| compound | case | theory | remark | result |
|---|---|---|---|---|
| amorphous indium gallium oxide with an atomic In:Ga ratio of 1:2 | O atom (bonded to 2 In and 1 Ga; to 2 In and 2 Ga without the defect; 2.24 Å from the defect) at an O vacancy (charge +2; the missing O was bonded to 2 In and 2 Ga; nearest metals Ga at 2.3 Å, In at 2.4 Å, Ga at 2.4 Å, In at 2.4 Å and Ga at 3.3 Å) | HSE06 on r2SCAN geometries | such values missed their lab check; a learned potential made the glass | electric quadrupole coupling constant C_Q of the O-17 nucleus 4.80 MHz |
| amorphous Ga-Zn oxide (Ga:Zn = 1:1) | O atom (bonded to 1 Ga and 3 Zn; to 1 Ga and 2 Zn without the defect; 3.03 Å from the defect) at an O vacancy with one H 3.9 Å away (charge -1; as H on metal; the missing O was bonded to 3 Ga; the metals nearest to the vacant site are Ga at 1.3 Å, Ga at 1.5 Å, Zn at 1.8 Å, Zn at 3.2 Å and Zn at 3.3 Å) | HSE06 on r2SCAN geometries | such values missed their lab check; a learned potential made the glass; metals trap two of the electrons | electric quadrupole coupling constant C_Q of the O-17 nucleus 4.19 MHz |
| amorphous indium gallium zinc oxide with an atomic ratio of In:Ga:Zn = 1:4:1 | O atom (bonded to 3 Ga at 1.84 to 2.04 Å), pristine, quenched model 3 | LAK on r2SCAN geometries | such values missed their lab check; a learned potential made the glass | electric quadrupole coupling constant C_Q of the O-17 nucleus 4.17 MHz |
| amorphous Ga-Zn oxide (Ga:Zn = 5:1) | O atom (bonded to 3 Ga; 3.75 Å from the defect) at an O vacancy (charge 0; the missing O was bonded to 2 Ga and 1 Zn; nearest metals Ga at 1.6 Å, Ga at 1.7 Å, Zn at 2.6 Å, Ga at 3.0 Å and Ga at 3.3 Å) | DFT-r2SCAN | such values missed their lab check; a learned potential made the glass | electric quadrupole coupling constant C_Q of the O-17 nucleus 5.50 MHz; electric field gradient asymmetry parameter 0.20 |